compound & symmetry & case & functional & remark & result \\
\hline
triclinic Sc$_{2}$ZnVO$_{6}$ & P1 & neutral missing Sc atom (site 2 of 2), 30-atom cell & GGA-PBEsol & - & net spin magnetic moment per cell 0.000 Bohr magnetons; largest on-site spin moment 0.000 Bohr magnetons \\
L12 TiCo3 & Pm-3m & - & r²SCAN+rVV10 & doubtful & density of states within about 0.4 eV of the Fermi energy 0.749 states/eV per atom; spin polarisation near the Fermi level -88.13 %; largest on-site spin moment 1.312 Bohr magnetons \\
tetragonal Ir$_{3}$Pt(110) slab & P4/mmm & 7.7 Å film & PET-MAD-S 1.6 (machine-learned potential) & - & γ$_{surf}$ 2.71 J/m² \\
triclinic Sn$_{2}$HgBi$_{2}$(001) slab & P$\bar{1}$ & 23.0 Å film & GGA-PBEsol & - & average nearest-neighbor distance ⟨d$_{NN}$⟩ 3.011 angstrom; film thickness (nucleus to nucleus) 21.69 angstrom; smallest interatomic separation 2.907 angstrom \\
tetragonal ThNCl & P4/nmm & - & optPBE-vdW & - & atomic volume 19.8 Å3/atom \\
Mg2Cd3Se5 & I-4m2 & As substituting for Se (site 1 of 3), 1 in 25 & GGA-PBEsol & - & substitution energy E$_{sub}$ 2.23 eV \\
orthorhombic BaSn$_{2}$O$_{3}$(001) slab & Imma & 10.3 Å film & GGA-PBEsol & - & calculated lowest direct band-gap energy E$_{dir}$ 1.342 eV \\
Hf2CrSi2 & P4/mbm & - & HSE & - & ΔH$_{f}$ -0.50 eV/atom \\
C54-TiSi$_{2}$(110) slab & - & 8.2 Å film & rMS-RPBEl & doubtful: it includes the strain energy of another functional's geometry & γ$_{surf}$ 2.25 J/m² \\
monoclinic Al$_{6}$P$_{5}$Sb & C2 & - & r²SCAN & - & ΔH$_{f}$ -0.63 eV/atom \\
NiCu5 & P-3m1 & (11-20) surface, 6.3 Å film & r²SCAN+rVV10 & doubtful: it includes the strain energy of another functional's geometry & γ$_{surf}$ 2.26 J/m² \\
cubic IrSn$_{2}$ & Fm$\bar{3}$m & As dopant on a Sn site, 1 in 16 & HSE & doubtful: it includes the strain energy of another functional's geometry & substitution energy E$_{sub}$ 0.41 eV \\